Simulation summary

Compound & Symmetry & Case & Theory & Volume [Å³/atom] \\
\hline
orthorhombic Nb₃MoCN₂ & Immm & - & HSE03 & 12 \\
MgGa$_2$HfO$_6$ & R3 & uniaxial strain ∥ [11$\bar{2}$0]: -2.4% & MACE-MPA-0 (machine-learned potential) & 11 \\